Computed values

When Pd$_{2}$TiAl [P4/mmm] is calculated with r2SCAN, the lightness (L*) is 73, the a* coordinate in CIELAB color space is 5, the b* is 4 and the chroma C* is 6.
We ran r2SCAN on YMgAuGa [F-43m] and found that its lightness (L*) is 82, its a* coordinate in CIELAB color space is -4, its b* is 1 and its chroma C* is 4.
We ran r2SCAN on Sr$_{2}$Pt$_{4}$SbAs$_{3}$ [P-4m2] and found that its lightness (L*) is 73, its a* coordinate in CIELAB color space is -2, its b* is 11 and its chroma C* is 11.
We ran r2SCAN on CaSc$_{2}$MgAu$_{4}$ [R-3m] and found that its lightness (L*) is 78, its a* coordinate in CIELAB color space is 1, its b* is 9 and its chroma C* is 9.
We ran r2SCAN on Ca$_{2}$Pt$_{6}$GeP [Pmmn] and found that its lightness (L*) is 77, its a* coordinate in CIELAB color space is -3, its b* is -1 and its chroma C* is 3.
We ran r2SCAN on BaAg2GaAl [Imm2] and found that its lightness (L*) is 82, its a* coordinate in CIELAB color space is 0.00, its b* is 3 and its chroma C* is 3.
When Ca2Au6Zn3 [R-3c] is calculated with r2SCAN, the lightness (L*) is 86, the a* coordinate in CIELAB color space is -3, the b* is 2 and the chroma C* is 3.
We ran r2SCAN on Y$_{6}$As$_{2}$TeS$_{3}$ [C2/m] and found that its lightness (L*) is 49, its a* coordinate in CIELAB color space is 5, its b* is -6 and its chroma C* is 8.
When Sr$_{2}$Ir$_{2}$InSi [P4mm] is calculated with r2SCAN, the lightness (L*) is 74, the a* coordinate in CIELAB color space is -2, the b* is 9 and the chroma C* is 9.
We ran r²SCAN+rVV10 on Au$_{2}$BiSb [R-3m] and found that its lightness (L*) is 91, its a* coordinate in CIELAB color space is -2, its b* is -3 and its chroma C* is 4.
When AsP [C2/m] is calculated with r²SCAN+rVV10, the lightness (L*) is 65, the a* coordinate in CIELAB color space is 1, the b* is -2 and the chroma C* is 2.
We ran r2SCAN on LaPd$_{2}$Ag$_{3}$ [P6/mmm] and found that its lightness (L*) is 76, its a* coordinate in CIELAB color space is 3, its b* is 1 and its chroma C* is 3.
We ran r2SCAN on Sr$_{3}$CaSi$_{8}$ [R32] and found that its lightness (L*) is 77, its a* coordinate in CIELAB color space is 1, its b* is 0.00 and its chroma C* is 1.
When Y2HfSi2 [P4/mbm] is calculated with r2SCAN, the lightness (L*) is 73, the a* coordinate in CIELAB color space is -4, the b* is 2 and the chroma C* is 4.
We ran r2SCAN on BaSrIn2Sn2 [P63/mmc] and found that its lightness (L*) is 75, its a* coordinate in CIELAB color space is -1, its b* is -1 and its chroma C* is 1.
When beta-tantalum hemihydride is calculated with r2SCAN, the lightness (L*) is 76, the a* coordinate in CIELAB color space is -1, the b* is 1 and the chroma C* is 1.
We ran r2SCAN on CuGaAl2 [Cmcm] and found that its lightness (L*) is 92, its a* coordinate in CIELAB color space is 0.00, its b* is 0.00 and its chroma C* is 0.00.
We ran r²SCAN+rVV10 on La$_{2}$MgCoTe [P4/mmm] and found that its lightness (L*) is 66, its a* coordinate in CIELAB color space is 3, its b* is -7 and its chroma C* is 8.
We ran r2SCAN on Ca$_{2}$PtGa$_{2}$ [C2/m] and found that its lightness (L*) is 78, its a* coordinate in CIELAB color space is -4, its b* is 8 and its chroma C* is 8.
We ran r²SCAN+rVV10 on YScSbSe [R3m] and found that its lightness (L*) is 69, its a* coordinate in CIELAB color space is -2, its b* is 4 and its chroma C* is 5.
When Zr$_{5}$S$_{8}$ [R-3m] is calculated with r2SCAN, the lightness (L*) is 50, the a* coordinate in CIELAB color space is 3, the b* is -26 and the chroma C* is 26.
We ran r2SCAN on Y$_{2}$Au$_{3}$Ga$_{6}$ [P-62m] and found that its lightness (L*) is 77, its a* coordinate in CIELAB color space is 2, its b* is -7 and its chroma C* is 7.
We ran r2SCAN on TaWSi [Pnma] and found that its lightness (L*) is 77, its a* coordinate in CIELAB color space is 1, its b* is 0.00 and its chroma C* is 1.
We ran r2SCAN on Pd7AlP2Te2 [I4/mmm] and found that its lightness (L*) is 87, its a* coordinate in CIELAB color space is -3, its b* is 5 and its chroma C* is 5.
We ran r2SCAN on CaMgGa [P-62m] and found that its lightness (L*) is 82, its a* coordinate in CIELAB color space is 3, its b* is 0.00 and its chroma C* is 3.
We ran r2SCAN on Pd3Ga2Al8 [Cmmm] and found that its lightness (L*) is 84, its a* coordinate in CIELAB color space is -2, its b* is -1 and its chroma C* is 2.
When Sc$_{2}$FeZn$_{3}$ [R-3m] is calculated with r2SCAN, the lightness (L*) is 78, the a* coordinate in CIELAB color space is 1, the b* is 7 and the chroma C* is 7.
When Ca$_{6}$Ir$_{2}$Ag [Immm] is calculated with r2SCAN, the lightness (L*) is 77, the a* coordinate in CIELAB color space is 4, the b* is 3 and the chroma C* is 5.
When BaPdAuZn [R3m] is calculated with r2SCAN, the lightness (L*) is 78, the a* coordinate in CIELAB color space is 1, the b* is 10 and the chroma C* is 10.
We ran r2SCAN on BaMgAu$_{2}$Ga$_{2}$ [P-3m1] and found that its lightness (L*) is 76, its a* coordinate in CIELAB color space is 6, its b* is 4 and its chroma C* is 7.
When Mg2ZrIr3 [Cmmm] is calculated with r2SCAN, the lightness (L*) is 78, the a* coordinate in CIELAB color space is 1, the b* is 7 and the chroma C* is 7.
When InMo$_{3}$Se$_{3}$ [P6$_{3}$/m] is calculated with r2SCAN, the lightness (L*) is 74, the a* coordinate in CIELAB color space is -2, the b* is 1 and the chroma C* is 3.